Formula  Space group  System  Method  Static dielectric constant
InNbO4  C2/m  -  r²SCAN  12.0
Cs2HgGeS4  C2  on the lattice of Cs2HgSnS4  r²SCAN  10.0
NaH₂N  Pmmn  -  r²SCAN+D4  17.3
Li₂Ga₂STe₃  C2  -  r²SCAN  9.0